DFT results

According to ωB97M-V//ωB97X-D3(BJ), the gas-phase dissociation Zr(NMe2)(OH)2⁻ → Zr(OH)2 + NMe2⁻ (remark: not checked against measurements; a ground state's spin is unsure; more diffuse functions might bind the anion more) has a D(0 K) of 3.75 eV.
At the ωB97M-V//ωB97X-D3(BJ) level, the breakup of the free Ti(SH)₂⁻ ion into separated Ti(SH) and SH⁻ fragments (remark: not checked against measurements; a ground state's spin is unsure) shows a D(0 K) of 2.86 eV.
According to ωB97M-V//ωB97X-D3(BJ), the gas-phase dissociation GeH2(NMe2)⁺ → GeH(NMe2) + H⁺ (remark: not checked against measurements) has a D(0 K) of 8.64 eV.
At the ωB97M-V//ωB97X-D3(BJ) level, the gas-phase dissociation Ca(allyl)⁺ → Ca + allyl⁺ (remark: not checked against measurements) shows a D(0 K) of 4.28 eV.